First-principles data

Nb8Au [I4/mmm] by r²SCAN → bulk elastic modulus 183 GPa
Nb6MoFe [I4/mmm] by r²SCAN → bulk elastic modulus 185 GPa